DFT results

tetragonal K2Ba2Te3 [P4/nmm, #129] by r²SCAN+rVV10 → elongation of the equilibrium morphology 1, particle flatness (Wulff model) 1.3, proportion of the equilibrium particle surface occupied by the dominant facet type 37 %, Wulff-averaged surface energy 0.31 J/m2, 5 nm particle formation energy -1.560 eV atom⁻¹, Wadell sphericity of the Wulff polyhedron 0.85
tetragonal Cs2Cu6S5 [I4/mmm, #139] by r2SCAN → crystallographic density D_x 5.18 g/cc, formation energy ΔE_cp relative to the most competing phases 16 meV/atom, energy of cohesion 3.64 eV atom⁻¹, total DOS at the Fermi energy 0.51 per eV per atom
orthorhombic K2OsO3 [Immm, #71] by HSE06 → theoretical E_g^dir 1.58 eV
Ag7MnTiV7O8F32 [P1] by HSE06 → theoretical energy gap 2.49 eV
tetragonal Rb2Sr2GeNb2O10 [I4mm, #107] by r2SCAN → magnetic moment 0.00 μB/atom
monoclinic Cs3TaO3(O2) [Cm, #8] by r2SCAN → magnetic moment 0.00 μB/atom
(1 0 0) tetragonal BaSrScGaSnO3 surface [P4/nmm, #129] by r2SCAN → E_vac − E_F 2.48 eV
trigonal LaZnSbTe [P-3m1, #164] by r²SCAN+rVV10 → crystallographic density D_x 5.87 g/cc, energy of cohesion 3.75 eV atom⁻¹, total DOS at the Fermi energy 0.027 per eV per atom
(1 0 2) monoclinic In4SbAsP2 surface [C2, #5] by r²SCAN+rVV10 → surface energy σ 0.71 J/m2
tetragonal AgMg2AlS4 [I-4, #82], P substitutional on S by the study of a defect (r²SCAN, along one configuration coordinate) → room-temperature spectral width of the acceptor emission 0.36 eV, defect Huang-Rhys factor S 9.3
rhombohedral Cu29O16 [R-3m, #166] by r2SCAN → ΔH_f -0.47 eV atom⁻¹
(0 1 3) orthorhombic MgScInS4 surface [Imma, #74] by r²SCAN+rVV10 → surface energy σ 0.84 J/m2
(1 2 1) tetragonal Ag2PbZnS4 surface [I-4, #82] by r²SCAN+rVV10 → surface energy σ 0.53 J/m2
monoclinic Hf3SnO2(AsO4)4 [C2/m, #12], neutral missing O atom, O-rich by r2SCAN → formation energy E_f 2.24 eV
rhombohedral BPH [R3m, #160] by r2SCAN → V/N 11.2 Å^3/atom
monoclinic CsSbSe3 [P2_1, #4] by HSE06 → theoretical energy gap 1.98 eV